compound & theory & average electron effective mass [m_e] & lab value \\
\hline
Rh2O3(II)-type diindium trioxide & DFT-r2SCAN & 0.17 & In2O3 (cubic, Ia-3): electron mass 0.3 m_e \\